Calculated properties

formula & system & method & result \\
\hline
intermediate in the aqueous cleavage of the Si-H bond of Si(SiH3)3-H (a cluster model of silicon) by F⁻ with NH4⁺ & 3 further explicit waters, etchant at 1 mol/L, its parts already together, associative path; at this point: adduct & B3LYP-D4/C-PCM & interatomic distance r(Si-H) for the bond to the departing group 1.492 Å; silicon–fluorine distance in the new bond 1.919 Å; angle between the newly formed bond and the leaving-group bond 86 degrees \\
gaseous SiH2(iPr)⁻ & singlet, anion of: dihydrido(isopropyl)silicon & ωB97X-D3(BJ) & r(Si-H) (center to ligand) 1.544 Å; r(Si-C) (center to ligand) 1.963 Å; θ_min(C–Si–H) 96 degrees; largest C–Si–H bond angle 97 degrees; H–Si–H interatomic angle 95 degrees \\
the transition state of the gas-phase oxidative addition Mo(CH2CHCH2)Cp(CO) + SiH2Cl2 → MoH(CH2CHCH2)(SiHCl2)Cp(CO) & singlet path, step 2 of 2 & ωB97X-D3(BJ) & interatomic distance R(Si-H) for the bond cleaved during the reaction 1.47 Å; Mayer bond order of the Si–H bond broken in the reaction 0.85; Mo-Si bond distance (bond that forms during the reaction) 2.94 Å; bond order (Mayer) of the Mo–Si bond formed on going from reactants to products 0.25; Mo-H bond distance (bond that forms during the reaction) 2.40 Å; bond order (Mayer) of the Mo–H bond formed on going from reactants to products 0.09 \\
gaseous SiH2Br⁺ & singlet, cation of: bromosilyl radical & ωB97X-D3(BJ) & r(Si-H) (center to ligand) 1.467 Å; d(Si–Br) 2.091 Å; Br–Si–H angle 119 degrees; H–Si–H interatomic angle 122 degrees \\
first-order saddle point on the gas-phase protolysis pathway from SiH₂I₂ + CH₃OH to SiHI₂OCH₃ + H₂ & singlet PES & ωB97X-D3(BJ) & r_Si–H (breaking bond) 1.71 Å; Mayer bond order of the scissile silicon–hydrogen bond 0.57; r_H–O (breaking bond) 1.14 Å; Mayer bond order of the scissile hydrogen–oxygen bond 0.49; bond-forming Si···O distance 1.79 Å; Mayer's bond order for the nascent silicon-oxygen bond 0.77 \\
the transition state of the gas-phase abstraction SiH2I2 + Cl → SiHI2 + HCl & doublet path & ωB97X-D3(BJ) & r_Si–H (breaking bond) 1.48 Å; Mayer bond order of the scissile silicon–hydrogen bond 0.92; bond-forming Cl···H distance 2.67 Å; Mayer's bond order for the nascent chlorine-hydrogen bond 0.02 \\
third transition state in the aqueous cleavage of the Si-H bond of Si(SiH3)(NH2)(OH)-H (a cluster model of silicon with nitrogen) by F⁻ & 3 further explicit waters, etchant at 1 mol/L, associative path; at this point: Si-O forms & B3LYP-D4/C-PCM & interatomic distance r(Si-H) for the bond to the departing group 1.481 Å; absolute value of the imaginary frequency 130 cm⁻¹; d(Si–O) of the forming bond 2.522 Å; forming bond–leaving group bond angle 73 degrees \\
third transition state in the aqueous cleavage of the Si-H bond of Si(GeH3)(OH)2-H (a cluster model of SiGe) by F⁻ & 3 further explicit waters, etchant at 1 mol/L, associative path; at this point: H transfer & B3LYP-D4/C-PCM & interatomic distance r(Si-H) for the bond to the departing group 4.209 Å; absolute value of the imaginary frequency 251 cm⁻¹ \\
the first transition state in the aqueous cleavage of the Si-H bond of SiH(SiH3)2-H (a cluster model of silicon) by OH⁻ & 2 further explicit waters, etchant at 1 mol/L, associative path; at this point: Si-O forms & B3LYP-D4/C-PCM & interatomic distance r(Si-H) for the bond to the departing group 1.486 Å; absolute value of the imaginary frequency 97 cm⁻¹; d(Si–O) of the forming bond 2.279 Å; forming bond–leaving group bond angle 78 degrees \\
the first transition state in the aqueous oxidation of the Si-H bond of Si(OSiH3)3-H (a cluster model of silicon's native oxide) by H2O2 with NH3 & 3 further explicit waters, etchant at 1 mol/L, its parts already together, multistep oxidation; at this point: Si-O forms & B3LYP-D4/C-PCM & interatomic distance r(Si-H) for the bond to the departing group 1.458 Å; absolute value of the imaginary frequency 66 cm⁻¹; d(Si–O) of the forming bond 2.591 Å; forming bond–leaving group bond angle 73 degrees \\
vapor-phase SiF₂ insertion into a bond of SiHCl₃ producing SiHF₂SiCl₃ & - & ωB97X-D3(BJ) & length of the reacting Si–H bond in the first reactant 1.47 Å; Mayer's bond order for the reacting silicon-hydrogen bond in the first-listed reactant 0.94; Hirshfeld stockholder charge of the first reactant's silicon atom 0.35 e \\
second intermediate in the aqueous cleavage of the Si-H bond of Si(GeH3)F2-H (a cluster model of SiGe) by HF2⁻ & 3 further explicit waters, etchant at 1 mol/L, associative path; at this point: adduct & B3LYP-D4/C-PCM & interatomic distance r(Si-H) for the bond to the departing group 1.500 Å \\
the first transition state in the aqueous cleavage of the Si-H bond of Si(OSiH3)3-H (a cluster model of silicon's native oxide) by water (helped by NH3) & 3 further explicit waters, etchant at 1 mol/L, associative path; at this point: Si-O forms and H transfer & B3LYP-D4/C-PCM & interatomic distance r(Si-H) for the bond to the departing group 1.470 Å; absolute value of the imaginary frequency 428 cm⁻¹; d(Si–O) of the forming bond 2.013 Å; forming bond–leaving group bond angle 83 degrees \\
intermediate in the aqueous cleavage of the Si-H bond of SiH(GeH3)F-H (a cluster model of SiGe) by HF2⁻ & 3 further explicit waters, etchant at 1 mol/L, associative path; at this point: adduct & B3LYP-D4/C-PCM & interatomic distance r(Si-H) for the bond to the departing group 1.484 Å \\
gaseous SiH3(NSi2H6) & name: trisilylamine (TSA) & ωB97X-D3(BJ) & r(Si-H) (center to ligand) 1.487 Å; r(Si-N) (center to ligand) 1.729 Å; smallest H-Si-H angle (at the central atom) 108 degrees; largest H-Si-H angle (at the central atom) 109 degrees; smallest H-Si-N angle (at the central atom) 107 degrees; largest H-Si-N angle (at the central atom) 111 degrees \\
gaseous SiHF⁺ & doublet, cation of: fluorosilylene & ωB97X-D3(BJ) & d(Si–H) 1.511 Å; d(Si–F) 1.544 Å; F–Si–H angle 114 degrees \\
gaseous SiH2(OSiMe3) & name: dihydrido(trimethylsiloxo)silicon & ωB97X-D3(BJ) & r(Si-H) (center to ligand) 1.492 Å; r(Si-O) (center to ligand) 1.634 Å; H-Si-H angle (at the central atom) 110 degrees; smallest H-Si-O angle (at the central atom) 108 degrees; largest H-Si-O angle (at the central atom) 110 degrees \\
intermediate in the aqueous oxidation of the Si-H bond of Si(OSiH3)2(SiH3)-H (a cluster model of silicon's native oxide) by H2O2 & 3 further explicit waters, etchant at 1 mol/L, multistep oxidation; at this point: adduct & B3LYP-D4/C-PCM & interatomic distance r(Si-H) for the bond to the departing group 1.486 Å \\
third transition state in the aqueous cleavage of the Si-H bond of Si(OSiH3)(SiH3)(OH)-H (a cluster model of silicon with oxygen) by OH⁻ & 3 further explicit waters, etchant at 1 mol/L, associative path; at this point: H transfer & B3LYP-D4/C-PCM & interatomic distance r(Si-H) for the bond to the departing group 3.394 Å; absolute value of the imaginary frequency 1031 cm⁻¹ \\
intermediate in the aqueous cleavage of the Si-H bond of Si(OSiH3)(SiH3)(OH)-H (a cluster model of silicon with oxygen) by HF2⁻ & 3 further explicit waters, etchant at 1 mol/L, associative path; at this point: adduct & B3LYP-D4/C-PCM & interatomic distance r(Si-H) for the bond to the departing group 1.490 Å; silicon–fluorine distance in the new bond 1.788 Å; angle between the newly formed bond and the leaving-group bond 89 degrees \\
the first intermediate in the aqueous cleavage of the Si-H bond of Si(GeH3)3-H (a cluster model of SiGe) by OH⁻ & 3 further explicit waters, etchant at 1 mol/L, associative path; at this point: adduct & B3LYP-D4/C-PCM & interatomic distance r(Si-H) for the bond to the departing group 1.492 Å; silicon–oxygen distance in the new bond 1.822 Å; angle between the newly formed bond and the leaving-group bond 94 degrees \\
second transition state in the aqueous cleavage of the Si-H bond of Si(GeH3)(OH)2-H (a cluster model of SiGe) by F⁻ & 3 further explicit waters, etchant at 1 mol/L, associative path; at this point: Si-H breaks & B3LYP-D4/C-PCM & interatomic distance r(Si-H) for the bond to the departing group 2.594 Å; absolute value of the imaginary frequency 146 cm⁻¹ \\
second transition state in the aqueous cleavage of the Si-H bond of Si(GeH3)2(OH)-H (a cluster model of SiGe) by HF2⁻ & 3 further explicit waters, etchant at 1 mol/L, associative path; at this point: Si-H breaks and 2 H transfers & B3LYP-D4/C-PCM & interatomic distance r(Si-H) for the bond to the departing group 1.840 Å; absolute value of the imaginary frequency 919 cm⁻¹ \\
gaseous SiH2(OH)2⁺ & doublet, cation of: dihydroxysilane & ωB97X-D3(BJ) & r(Si-H) (center to ligand) 1.564 Å; r(Si-O) (center to ligand) 1.574 Å; H–Si–H interatomic angle 76 degrees; θ_min(H–Si–O) 110 degrees; largest H–Si–O bond angle 111 degrees; O–Si–O interatomic angle 128 degrees \\
first-order saddle point along the gas-phase abstraction path from SiH₂Cl₂ + CH₃ to SiHCl₂ + CH₄ & on the doublet potential energy surface & ωB97X-D3(BJ) & r_Si–H (breaking bond) 1.59 Å; Mayer bond order of the scissile silicon–hydrogen bond 0.71; bond-forming C···H distance 1.58 Å; Mayer's bond order for the nascent carbon-hydrogen bond 0.29 \\
product complex of the gas-phase ligand exchange SiH3N(CH3)2 + Al(C2H5)3 → SiH2(CH2CH3)(N(CH3)2) + AlH(C2H5)2 & singlet state & ωB97X-D3(BJ) & interatomic distance R(Si-H) for the bond cleaved during the reaction 4.34 Å; Mayer bond order of the Si–H bond broken in the reaction 0.00; interatomic distance R(Al-C) for the bond cleaved during the reaction 3.64 Å; Mayer bond order of the Al–C bond broken in the reaction 0.00; Si-C bond distance (bond that forms during the reaction) 1.86 Å; bond order (Mayer) of the Si–C bond formed on going from reactants to products 1.10 \\
second transition state in the aqueous cleavage of the Si-H bond of Si(SiH3)(NH2)(OH)-H (a cluster model of silicon with nitrogen) by water & 3 further explicit waters, in pure water, associative path; at this point: Si-H breaks and 2 H transfers & B3LYP-D4/C-PCM & interatomic distance r(Si-H) for the bond to the departing group 2.048 Å; absolute value of the imaginary frequency 814 cm⁻¹ \\
the transition state of the gas-phase abstraction SiH2Cl2 + H → SiHCl2 + H2 & doublet path & ωB97X-D3(BJ) & r_Si–H (breaking bond) 1.57 Å; Mayer bond order of the scissile silicon–hydrogen bond 0.74; r_H–H (bond being formed) 1.19 Å; Mayer BO (H-H, forming) 0.19 \\
gaseous SiHClBr2⁻ & doublet, anion of: dibromochlorosilane & ωB97X-D3(BJ) & d(Si–H) 1.486 Å; d(Si–Cl) 2.114 Å; r(Si-Br) (center to ligand) 2.445 Å; Br–Si–Br interatomic angle 156 degrees; Br–Si–Cl angle 99 degrees; Br–Si–H angle 95 degrees \\
second transition state in the aqueous cleavage of the Si-H bond of Si(AsH2)(SiH3)(OH)-H (a cluster model of silicon with arsenic) by OH⁻ & 3 further explicit waters, etchant at 1 mol/L, associative path; at this point: Si-H breaks & B3LYP-D4/C-PCM & interatomic distance r(Si-H) for the bond to the departing group 2.802 Å; absolute value of the imaginary frequency 82 cm⁻¹ \\
transition state of the gas-phase oxidative addition Rh(acac)(cod) + SiH2Cl2 → RhH(SiHCl2)(acac)(cod) & singlet path; acac: acetylacetonate, cod: 1,5-cyclooctadiene & ωB97X-D3(BJ) & r_Si–H (breaking bond) 1.50 Å; Mayer bond order of the scissile silicon–hydrogen bond 0.77; bond-forming Rh···Si distance 2.72 Å; Mayer's bond order for the nascent rhodium-silicon bond 0.29; bond-forming Rh···H distance 1.96 Å; Mayer's bond order for the nascent rhodium-hydrogen bond 0.19 \\
third transition state in the aqueous cleavage of the Si-H bond of Si(OH)2F-H by F⁻ & 3 further explicit waters, etchant at 1 mol/L, associative path; at this point: 2 H transfers & B3LYP-D4/C-PCM & interatomic distance r(Si-H) for the bond to the departing group 4.326 Å; absolute value of the imaginary frequency 1335 cm⁻¹ \\